uncovered (100) face of nickel, surface Ni atom (bonded to 8 Ni; level with the surface's top heavy atom; one of 16 alike) / PBEsol ΔSCF on r2SCAN+rVV10 geometries (remark: about the mean of a spin-split line) / Ni 2p3/2 BE shift from the substrate signal -0.58 eV
bare NiSi(010), in the setting Pnma, whose b is the shortest axis, surface Ni atom (bonded to 4 Si, and to C of the adsorbate; 0.3 Å above the adsorbate-free surface's top heavy atom) beside intact adsorbed CO, coverage 0.89 per nm² / PBEsol ΔSCF on r2SCAN+rVV10 geometries (remark: its lab check passed, but had no case like this; the thin slab distorts; the surface is metastable, as it has a lower form) / Ni 2p3/2 BE shift from the substrate signal -0.03 eV